wurtzite GaN [P63mc], In_Ga center, charge 0, atom: N with 3 Ga at 1.93 Å and 1 In at 2.11 Å, 2.1 Å from the defect | r²SCAN | net Bader charge on N in the ground state: -1.60 e | change in N Bader charge relative to the perfect crystal: 0.01 e
clean Ru(0001), N atom (in C4H12N2Ti; bonded to 2 C and Ti) of the adsorbed product of the step Ti(NMe2)3* → Ti(NMe2)2* + NMe2* (earlier: Ti(NMe2)4 dissociates at its bond to NMe2), surface coverage 0.99 nm⁻² | r2SCAN on r2SCAN+rVV10 geometries (remark: the product may have lower forms; the hole is probably overscreened in this small cell) | atoms-in-molecules (AIM) charge on N with the core vacancy present and its charge counted: -1.20 e | number of electrons gained by the adsorbate on core-hole formation from Bader analysis, which overestimates the charge transfer: 0.80